Simulation summary

- C$_6$H$_{15}$BrN$_3$NaO$_3$ in P31c, #159: r2SCAN+rVV10 mean Bader charge (Na) 0.88 e, mean Bader charge (C) 0.44 e, mean Bader charge (O) -1.18 e, mean Bader charge (N) -1.13 e, mean Bader charge (H) 0.27 e, mean Bader charge (Br) -0.72 e
- Ag1 Sc2 Y1 in P4mm, #99: r²SCAN mean Bader charge (Y) 0.92 e, mean Bader charge (Ag) -1.77 e
- C$_{24}$H$_{24}$Cl$_6$Cu$_2$N$_4$O$_8$ in P$\bar{1}$, #2: r2SCAN+rVV10 mean Bader charge (N) -0.71 e, mean Bader charge (H) 0.09 e, mean Bader charge (Cu) 1.19 e, mean Bader charge (C) 0.39 e, mean Bader charge (O) -1.22 e, mean Bader charge (Cl) -0.19 e
- C$_{12}$H$_{11}$FO$_4$S in P$\bar{1}$, #2: r2SCAN+rVV10 mean Bader charge (C) 0.26 e, mean Bader charge (H) 0.10 e, mean Bader charge (O) -1.22 e, mean Bader charge (S) 1.37 e, mean Bader charge (F) -0.69 e